Simulation summary

Within HSE06, ordered Nb2In0.5Al0.5C in P-6m2, #187 (remark: doubtful: it includes the strain energy of another functional's geometry) is found to have an enthalpy of formation of -0.6 eV per atom.